| Compound | Symmetry | System | Method | Remark | Top optical phonon [cm-1] |
|---|---|---|---|---|---|
| ZnCdSn2P2As2 | No. 5 | +3% [001] uniaxial strain | PET-MAD-S 1.6 (machine-learned potential) | without LO-TO splitting | 320 |
| NiPtAl2 | No. 123 | -0.8% [001] uniaxial strain | SevenNet-l3i5 (machine-learned potential) | doubtful: it relaxed to a cell whose proportions differ from the given one's by over 8%; without LO-TO splitting | 335 |
| Hg2Mg2S3Se | No. 25 | - | PET-MAD-S 1.6 (machine-learned potential) | without LO-TO splitting | 357 |
| MoV4 | No. 87 | - | r2SCAN | without LO-TO splitting | 268 |